## Al₄Zn₄Ba₃ (space group No. 217)
DFT-r2SCAN results
remark: metallic, and in good metals electrons carry most of the heat
ratio of bulk to shear moduli (K/G): 1.54
P-wave velocity VP: 4.12 km/s
transverse elastic wave velocity vt: 2.43 km/s
average sound velocity: 2.69 km/s
θ_Debye: 273 K
minimal lattice thermal conductivity (k_min): 0.58 W/mK